First-principles data

| compound | symmetry | theory | remark | calculated band gap E_g [eV] | measured |
|---|---|---|---|---|---|
| Cs2TeO3 | P321 | DFT-PBE | - | 3.57 | - |
| AgNS2O4F2 | C2 | DFT-HSE06 | - | 5.39 | - |
| ScW2 | Fd-3m, #227 | DFT-PBE | - | 0.00 | - |
| MgMnSi | P4/nmm | DFT-HSE06 | - | 0.00 | - |
| Ca3CdCr8O16 | Pmm2, #25 | r2SCAN+U | - | 2.52 | - |
| RbAlW2O8 | P-1, #2 | DD-r2SCANH with spin-orbit coupling | - | 7.24 | - |
| Dy2SiTe | Fd-3m, #227 | DFT-r2SCAN | 4f levels left out | 0.00 | - |
| KLiMgSe2 | I-4m2, #119 | GW (G0W0 from r2SCAN) | - | 4.44 | - |
| K4BeSb2 | R-3m | DFT-HSE06 | - | 1.62 | - |
| Rb2Hg7 | P-3m1 | DFT-r2SCAN | - | 0.00 | - |
| LiCuO | P42/ncm, #138 | DFT-HSE06 | - | 2.73 | - |
| δ-AlO(OH) | Pmn21, #31 | PBE0 | - | 8.55 | - |
| In2Po2Te | Imm2 | DFT-HSE06 | - | 0.49 | - |
| CrGeTe3 | R-3, #148 | DFT-HSE06 | - | 0.83 | band gap 0.6 eV (indirect, approximate) |
| ThTe2I2 | C2/m, #12 | r2SCAN+rVV10 | - | 0.98 | - |
| LaCu3Cr4O12 | Im-3 | r2SCAN+U | - | 0.65 | - |